At the mBEEF level, the (100) ordered Ga0.4Al0.6P0.2As0.8 surface [Imm2] (film thickness 8.0 Å) (remark: doubtful: it includes the strain energy of another functional's geometry) shows a surface energy of 0.78 J/m2. At the DFT (r2SCAN) level, NbRu2Fe [P4/mmm] shows a longitudinal speed of sound in a polycrystal of 6.090 km/s, a transverse speed of sound in a polycrystal of 3.204 km/s and an elastic Debye temperature of 436.5 K.